DFT results

crystal; space group; functional; theoretical minimum direct band gap [eV]; experimental value
O5SnW; Cc; HSE06@PBE; 3.514; -
cubic CaO3Ti; -; PBEsol0; 4.522; CaO3Ti (orthorhombic perovskite, Pnma): smallest direct gap = 3.5 eV (Gamma-Gamma, approximate)
PbHgSSe; Pmm2; GLLB-SC; 1.569; -
BiCl6Li; R-3; RPBE; 0.727; -